Simulation summary

Calculations on Ca$_3$As$_2$O$_6$ [P2$_1$/c] (temperature: 300) with r2SCAN meta-GGA yield a r2SCAN phonon thermal conductivity κ$_{ph}$ in the direction of best heat conduction at 300 K of 1.48 W/m-K, a direction-averaged phonon thermal conductivity of the isotopically pure crystal at 300 K from the Boltzmann transport equation with r2SCAN of 1.29 W/m-K, a Γ$_{4ph}$/Γ$_{total}$ of heat-carrying phonons at 300 K (r2SCAN, BTE) of 13.3 %, a phonon MFP at 50% of cumulative κ$_L$ at 300 K from the Boltzmann transport equation with r2SCAN of 8.2 nm, an aa component of the lattice thermal conductivity tensor at 300 K (BTE with r2SCAN force constants) of 1.44 W/m-K and a r2SCAN lattice thermal conductivity κ$_L$ in the b direction at 300 K from the phonon Boltzmann equation of 1.16 W/m-K.